crystal & symmetry & system & method & remark & result \\
\hline
Rb2AgNbS4 & - & (010) film, about 14 Å thick, with Se for the outermost S & HSE06 & - & calculated band gap 2.36 eV \\
SnSi3 & P1 & neutral Sn vacancy (site 2 of 2), 32-atom cell, Sn-rich & r2SCAN+rVV10 & - & formation energy 3.49 eV \\
orthorhombic SnSi₁₁ & C222 & neutral Sn-on-Si antisite defect (Sn_{Si}) (site 2 of 5), supercell size: 48 atoms, chemical potential limit: Si-rich & HSE06 & doubtful: it includes the strain energy of another functional's geometry & formation energy -0.13 eV \\
monoclinic Au₇Ag₃Sn₂ & P2/m & In atom occupying a Sn lattice site (In_{Sn}), 1 out of 4 & MACE-MPA-0 (machine-learned potential) & doubtful & energy of substitution -0.15 eV \\
monoclinic Ba₂Cu₂O₃ & C2/m & - & GGA-PBEsol & - & volume 20.5 Å3/atom \\
orthorhombic ordered Mo₂.₅W₀.₅Al₄ & Amm2 & - & r²SCAN & - & density 6.860 g/cm³; mean nearest-neighbor separation 2.685 Å; unit-cell parameter a 4.532 Å; b lattice parameter 4.532 Å; c lattice constant 20.73 Å; average nearest-neighbor distance around W (CN = 14) 2.878 Å \\
tetragonal KNa₂CrO₄ & I4̄2m & - & GGA-PBEsol & - & magnetic moment per atom 0.12 Bohr magnetons per atom \\
orthorhombic ordered Hf₀.₅Ti₀.₅Se₂ & Imma & (110) face, 12.9 Å thick layer & GAM & doubtful: it includes the strain energy of another functional's geometry & surface energy per unit area 0.21 J/m² \\